DFT results

Compound  Space group  Method  Result
scandium ruthenium carbide (Sc2Ru6C)  Fm-3m  r2SCAN+rVV10  formation energy per atom -0.20 eV atom⁻¹
niobium tetratelluride (NbTe4)  P4/mcc  r2SCAN+rVV10, from the Fermi surface  mean plasma frequency 2.36 eV